r2SCAN+rVV10 shifted to the HSE06 gap predicts that CsAuI6 (space group P-1) has a 589 nm refractive index along an indicatrix axis inclined at 17° to b of 2.94, a refractive index n for 589 nm light polarised at 8° to the c axis of 3.88 and a 589 nm refractive index along an indicatrix axis inclined at 31° to a of 3.86.
r2SCAN+rVV10 shifted to the HSE06 gap predicts that C$_{11}$H$_{8}$Br$_{2}$N$_{4}$ (space group #9) has a refractive index at 589 nm for light polarized along b of 1.81, a refractive index approximately perpendicular to (001) at a wavelength of 589 nm of 2.05 and a 589 nm refractive index along an indicatrix axis inclined at 4° to a of 2.45.
r2SCAN shifted to the HSE06 gap gives NaAuS (space group Ccce) a refractive index at 589 nm for light polarized along a of 2.36, a refractive index at 589 nm for light polarized along b of 2.46 and a n (E ∥ c, λ = 589 nm) of 2.41.
r2SCAN shifted to the HSE06 gap gives SrCa$_{4}$Co$_{2}$N$_{4}$ (space group #130) a refractive index at 589 nm (E ⊥ c) of 3.14 and a n (E ∥ c, λ = 589 nm) of 2.90.
r2SCAN shifted to the HSE06 gap gives AgZnRuF$_{6}$ (space group #163) a refractive index at 589 nm (E ⊥ c) of 1.68 and a n (E ∥ c, λ = 589 nm) of 1.63.
r2SCAN+U+rVV10 shifted to the HSE06 gap predicts that InVCl$_{4}$ (space group #15) has a 589 nm refractive index along an indicatrix axis inclined at 28° to a of 1.88, a refractive index n for 589 nm light polarised at 54° to the c axis of 2.19 and a refractive index at 589 nm for light polarized along b of 2.27.
r2SCAN+rVV10 shifted to the HSE06 gap gives Sr$_{2}$CaSnS$_{4}$ (space group #10) a refractive index at 589 nm for light polarized along a of 2.59, a refractive index at 589 nm normal to the ab plane of 2.63 and a refractive index at 589 nm for light polarized along b of 2.63.
r2SCAN shifted to the HSE06 gap gives Li4US5 (space group I4/m) a refractive index at 589 nm (E ⊥ c) of 3.32 and a n (E ∥ c, λ = 589 nm) of 4.22.
r2SCAN+rVV10 shifted to the HSE06 gap predicts that C$_{28}$H$_{22}$Cl$_{4}$O$_{4}$ (space group #2) has a refractive index n for 589 nm light polarised at 17° to the c axis of 2.32, a 589 nm refractive index along an indicatrix axis inclined at 29° to a of 1.03 and a refractive index at 589 nm nearly normal to the ac plane of 2.01.
r2SCAN+rVV10 shifted to the HSE06 gap gives Ag$_{2}$OsCl$_{4}$F$_{2}$ (space group #12) a refractive index n for 589 nm light polarised at 22° to the c axis of 1.87, a 589 nm refractive index along an indicatrix axis inclined at 30° to a of 2.12 and a refractive index at 589 nm for light polarized along b of 2.30.
r2SCAN shifted to the HSE06 gap predicts that CuScSnSe$_{2}$S (space group #63) has a refractive index at 589 nm for light polarized along a of 4.11, a refractive index at 589 nm for light polarized along b of 4.07 and a n (E ∥ c, λ = 589 nm) of 4.21.
r2SCAN shifted to the HSE06 gap gives SrVHTeO$_{6}$ (space group #14) a refractive index n for 589 nm light polarised at 41° to the c axis of 1.96, a 589 nm refractive index along an indicatrix axis inclined at 30° to a of 1.98 and a refractive index at 589 nm for light polarized along b of 2.04.